Computed values

Crystal & Symmetry & Case & Method & Result & observed \\
\hline
tetragonal TbPt7Ge2 & I4/mmm & - & r2SCAN & density ρ 16.46 g/cc; decomposition energy (negative if stable) 10 meV per atom; electronic DOS g(E$_F$) 0.27 per eV per atom & - \\
chalcopyrite ZnSiAs2 & I-42d & neutral Zn vacancy & r2SCAN+rVV10 & change in total cell magnetization due to one vacancy 0.00 Bohr magnetons & - \\
Al$_7$InAg$_{16}$B$_8$O$_{32}$ & I$\bar{4}$ & temperature: 300, carriers: holes, doping: 19 & r2SCAN & second-best-axis μ$_p$ at 300 K computed with AMSET 0.0 cm² V⁻¹ s⁻¹; relative contribution of polar optical phonons to hole scattering in the pure crystal at 300 K 82 %; intrinsic hole–polar-phonon scattering rate at 300 K 178.5 per ps; AMSET-calculated mobility at 300 K for a hole concentration of 10¹⁹ cm⁻³ 1 cm² V⁻¹ s⁻¹; σ (p = 10¹⁹ cm⁻³, 300 K, AMSET) 1 S/cm; maximum p-type power factor along the best axis at 300 K from AMSET 1.4 μW/(cm K²) & - \\
PtLaO$_3$ & Pbcm & - & HSE06 & calculated bandgap energy 1.00 eV & - \\
pyrochlore V$_2$Lu$_2$O$_7$ & - & bands: r2scan, kelvin: 600 & r2SCAN+DMFT on the frontier bands at 600 K & z component of the instantaneous local moment in frontier-band DMFT 1 Bohr magnetons & - \\
MnTe & F-43m & - & r2SCAN+rVV10 & max. atomic moment 4.34 Bohr magnetons; magnetization 0.00 T; energy advantage of parallel spin alignment over the best alternative arrangement -110 meV per magnetic atom & MnTe (NiAs type, P63/mmc): ordered moment = 5 μB (for Mn) \\
SnZn$_3$Cd$_{12}$S$_{16}$ & I$\bar{4}$3m & no spin & r2SCANh & density ρ 4.61 g/cc & - \\
calcite-type ScBO$_3$ & R$\bar{3}$c & - & a search for hops corrected in HSE06 (with a learned potential, which alone relaxed some or all structures) & hydrogen interstitial migration energy along the most favorable pathway (HSE06) 0.845 eV & - \\
(1 1 3) In$_3$LiAs$_2$S$_2$ surface & P$\bar{4}$m2 & - & r2SCAN & γ$_{surf}$ 0.64 J m-2 & - \\
PdIr7N16 & P1 & - & r2SCAN & shear elastic modulus 203 GPa; elastic modulus (E) 509 GPa & - \\
Al$_5$Hf$_2$Mg & Pbam & - & r2SCAN & average vacancy-set energy 0.96 eV & - \\
Zn8PdSc15O32 & C2/m & - & HSE06 & formation enthalpy -2.92 eV atom⁻¹ & - \\